Simulation summary

crystal; space group; method; mean electron effective mass [electron masses]
Ca2GeO4; Ama2; GGA-PBEsol; 0.42